Simulation summary

At the r²SCAN level, Cd4ErSr [P6/mmm] shows a crystal density of 7.26 g cm⁻³, an energy above the convex hull of competing phases of -13 meV atom⁻¹ and a DOS at the Fermi level of 0.45 per eV per atom.
According to r²SCAN, A15 Mo3Ge [Pm-3n] has a crystal density of 9.96 g cm⁻³, an energy above the convex hull of competing phases of -86 meV atom⁻¹, an E_coh of 5.34 eV atom⁻¹ and a DOS at the Fermi level of 0.46 per eV per atom. Measurements on Mo3Ge (Pm-3n) find a density of 9.97 g/cm³ (β-W type, X-ray density).
According to r²SCAN, Ag2MnGeTe4 [I-42m] has a crystal density of 5.65 g cm⁻³, an energy above the convex hull of competing phases of 13 meV atom⁻¹ and an E_coh of 2.95 eV atom⁻¹.
At the PBEsol level, Sn4As3 [R-3m] shows a crystal density of 6.73 g cm⁻³, an energy above the convex hull of competing phases of -17 meV atom⁻¹ and a DOS at the Fermi level of 0.28 per eV per atom.
According to r²SCAN, Ga10Sc11 [I4/mmm] has a crystal density of 4.79 g cm⁻³, an energy above the convex hull of competing phases of 26 meV atom⁻¹, an E_coh of 4.11 eV atom⁻¹ and a DOS at the Fermi level of 0.70 per eV per atom.
According to r²SCAN, sillenite-type GaBi12O20 has a crystal density of 9.27 g cm⁻³, an energy above the convex hull of competing phases of 23 meV atom⁻¹, an E_coh of 3.95 eV atom⁻¹ and a DOS at the Fermi level of 0.38 per eV per atom.
At the r²SCAN+U level, BaMn2Si2O7 [C2/c] shows a crystal density of 4.15 g cm⁻³ and an energy above the convex hull of competing phases of -5 meV atom⁻¹.
According to r²SCAN, Zn3NiMg2 [R-3m] has a crystal density of 5.62 g cm⁻³, an energy above the convex hull of competing phases of -39 meV atom⁻¹, an E_coh of 2.33 eV atom⁻¹ and a DOS at the Fermi level of 0.29 per eV per atom.
According to r²SCAN+U, Mg4Co3Al2Sn3O16 [Cm] has a crystal density of 4.99 g cm⁻³ and an energy above the convex hull of competing phases of 136 meV atom⁻¹.
According to r²SCAN, InPt2Y [P6_3/mmc] has a crystal density of 12.21 g cm⁻³, an energy above the convex hull of competing phases of -27 meV atom⁻¹, an E_coh of 5.53 eV atom⁻¹ and a DOS at the Fermi level of 0.57 per eV per atom.
At the r²SCAN level, GaFe [P4/mmm] shows a crystal density of 7.99 g cm⁻³, an energy above the convex hull of competing phases of 89 meV atom⁻¹, an E_coh of 3.78 eV atom⁻¹ and a DOS at the Fermi level of 0.37 per eV per atom.
According to r²SCAN, Cr5Si3 [I4/mcm] has a crystal density of 5.86 g cm⁻³, an energy above the convex hull of competing phases of 26 meV atom⁻¹, an E_coh of 4.12 eV atom⁻¹ and a DOS at the Fermi level of 0.53 per eV per atom. As measured, Cr5Si3 (I4/mcm) has a density of 5.9 g/cm³ (X-ray).
At the PBEsol level, GaTaRh2 [Fm-3m] shows a crystal density of 12.90 g cm⁻³, an energy above the convex hull of competing phases of 129 meV atom⁻¹ and a DOS at the Fermi level of 1.22 per eV per atom.
At the r²SCAN level, SmNi2Sb2 [P4/nmm] shows a crystal density of 8.72 g cm⁻³, an energy above the convex hull of competing phases of 26 meV atom⁻¹ and a DOS at the Fermi level of 0.39 per eV per atom.
At the r²SCAN+U level, Tc3Ni34O40 [I4/mmm] shows a crystal density of 6.58 g cm⁻³ and an energy above the convex hull of competing phases of 38 meV atom⁻¹.
According to r²SCAN+rVV10, AlZn2Sc3 [Cmmm] has a crystal density of 4.36 g cm⁻³, an energy above the convex hull of competing phases of 0 meV atom⁻¹, an E_coh of 3.73 eV atom⁻¹ and a DOS at the Fermi level of 0.79 per eV per atom.
At the r²SCAN+rVV10 level, RbAg3Te2 [P-1] shows a crystal density of 6.55 g cm⁻³ and an E_coh of 3.01 eV atom⁻¹.
At the r²SCAN level, L21 GaNbNi2 shows a crystal density of 8.90 g cm⁻³, an energy above the convex hull of competing phases of 40 meV atom⁻¹, an E_coh of 5.00 eV atom⁻¹ and a DOS at the Fermi level of 0.52 per eV per atom.
At the r²SCAN level, SnPd [P6_3/mmc] shows a crystal density of 9.29 g cm⁻³, an energy above the convex hull of competing phases of 18 meV atom⁻¹, an E_coh of 4.17 eV atom⁻¹ and a DOS at the Fermi level of 0.45 per eV per atom.
According to rev-vdW-DF2, SnSbSe [C2/m] has a crystal density of 5.58 g cm⁻³, an energy above the convex hull of competing phases of 191 meV atom⁻¹ and a DOS at the Fermi level of 0.03 per eV per atom.
At the r²SCAN+U level, SrMgMnP2O8 [P-1] shows a crystal density of 3.77 g cm⁻³ and an energy above the convex hull of competing phases of 15 meV atom⁻¹.
According to r²SCAN+rVV10, La5RhIn2 [Pbam] has a crystal density of 6.75 g cm⁻³, an energy above the convex hull of competing phases of 21 meV atom⁻¹, an E_coh of 4.60 eV atom⁻¹ and a DOS at the Fermi level of 0.88 per eV per atom.
According to r²SCAN, InNb4C2As [P-6m2] has a crystal density of 8.02 g cm⁻³, an energy above the convex hull of competing phases of 12 meV atom⁻¹, an E_coh of 6.40 eV atom⁻¹ and a DOS at the Fermi level of 0.42 per eV per atom.
According to r²SCAN+rVV10, In2TeS5 [P1] has a crystal density of 3.89 g cm⁻³, an energy above the convex hull of competing phases of 114 meV atom⁻¹ and an E_coh of 3.27 eV atom⁻¹.